Formula & System & Method & Remark & Bader partial charge on the reacting Ti atom in the transition-state structure [e] & Bader partial charge on the reacting N atom in the transition-state structure [e] & Bader partial charge on the reacting Ru atom in the transition-state structure [e] \\
\hline
pristine (100) surface of TiN & reaction Ru(C6H6)(chd) → Ru(chd)* + C6H6* (Ru(C6H6)(chd) = (benzene)(1,3-cyclohexadiene)ruthenium) at a full inhibitor layer of bis(dimethylamino)dimethylsilane (bound by SiMe2(NMe2)2 → SiC4H12N* + C2H6N*; 1.1 per nm²), in-plane cell area 1.78 nm² & r2SCAN+rVV10 & an unconfirmed saddle & 1.81 & -1.79 & 0.41 \\